Calculations on CuAg7 (R-3m) with r2SCAN meta-GGA yield a mean Bader basin volume (Cu) of 13.4 Å³ and a mean Bader basin volume (Ag) of 17.1 Å³.

Calculations on RbMgInAs2 (C2/m) with r2SCAN+rVV10 yield a mean Bader basin volume (Rb) of 31.2 Å³, a mean Bader basin volume (Mg) of 6.7 Å³, a mean Bader basin volume (In) of 24.8 Å³ and a mean Bader basin volume (As) of 43.0 Å³.

Calculations on TmPdGe (Imm2) with r2SCAN meta-GGA yield a mean Bader basin volume (Tm) of 15.1 Å³, a mean Bader basin volume (Pd) of 21.3 Å³ and a mean Bader basin volume (Ge) of 19.8 Å³.

With r2SCAN meta-GGA, we obtain for CuAgGa (C2/m) a mean Bader basin volume (Cu) of 12.7 Å³, a mean Bader basin volume (Ag) of 17.9 Å³ and a mean Bader basin volume (Ga) of 14.5 Å³.